YCuSTe (space group P21/c), (010) surface, 3.7 Å film
functional: HISS+SOC
computed smallest direct gap: 2.869 eV

tetragonal AlAg2Pd2 (space group #139), (110) surface plane, film thickness 8.2 Å
functional: HSEsol
remark: doubtful
density of states within about 0.2 eV of the Fermi level: 0.213 states/eV per atom

monoclinic WTi2 (space group #11), (010) surface plane, film thickness 8.9 Å
functional: EAM (force field)
surface energy: 1.67 J/m2

triclinic Ga9Zn3Sr (space group #2), neutral interstitial Sr, 26-site supercell
functional: HSE06
remark: doubtful: a label or description may not fit the structure that was computed
density of states within about 0.4 eV of the Fermi level: 0.276 states/eV per atom

TaPdNiTe3 (space group P21/m)
functional: rVV10
density of states within about 0.4 eV of the Fermi level: 0.507 states/eV per atom
shear modulus (Hill average): 16.05 GPa
Young's modulus (Hill average): 42.17 GPa
Poisson's ratio (Hill average): 0.313

tetragonal cobalt monoboride (CoB) (space group #141), Ni replacing Co, on 1 of 16 sublattice sites
functional: PBEsol
substitution energy: 0.02 eV

orthorhombic VCa2O4 (space group #55), (010) surface plane, film thickness 4.6 Å
functional: HSEsol
electron affinity: 1.08 eV

orthorhombic TaTi3Ge2Si6 (space group #21), neutral Si vacancy (14-fold site), 24-site supercell
functional: SCAN+rVV10
density of states within about 0.4 eV of the Fermi level: 0.422 states/eV per atom

tetragonal AlCu2Co2 (space group #139), (001) surface plane, film thickness 21.3 Å
functional: LDA
density of states within about 0.2 eV of the Fermi level: 1.125 states/eV per atom
spin polarisation near the Fermi level: -58.95 %
largest spin moment on one atom: 0.705 μB
magnetocrystalline anisotropy (positive for an easy axis): -0.074 meV/atom
magnetocrystalline anisotropy per area of the film (positive for an easy axis): -2.342 mJ/m²
orbital moment of the most magnetic element: 0.023 μB

monoclinic Sn4PdNi2 (space group #12)
functional: MACE-MPA-0 (machine-learned potential)
volume: 19.8 Å³/atom

orthorhombic Ir2LaSrGe4 (space group #38)
functional: r2SCAN+SOC
remark: doubtful: it includes the strain energy of another functional's geometry
formation energy: -0.76 eV/atom

monoclinic Ni2Pt6Nb (space group #12), (100) surface plane, film thickness 5.5 Å
functional: HSE12s
density of states within about 0.2 eV of the Fermi level: 0.553 states/eV per atom

BaMg9Al3 (space group P-1)
functional: PBEsol
density of states within about 0.4 eV of the Fermi level: 0.411 states/eV per atom

orthorhombic Al4Ba7Ge9 (space group #42), neutral Ge vacancy (site 3 of 5), 40-atom cell, chemical potentials of the pure elements
functional: HSE06
remark: doubtful: it includes the strain energy of another functional's geometry
formation energy: 1.73 eV

monoclinic Pb3S2Br2 (space group #12)
functional: r2SCAN
mean electron effective mass: 0.34 m_e

palmierite-type Nb2Ba3O8 (space group #166), Na replacing Nb, on 1 of 4 sublattice sites
functional: HSE06
remark: doubtful
computed widest gap near the Fermi level: 1.905 eV